DFT-PBE predicts that MgZnO2 in I-42d has an elastic stiffness constant C<sub>33</sub> of 154.0 GPa and an elastic stiffness constant C<sub>44</sub> of 71.38 GPa.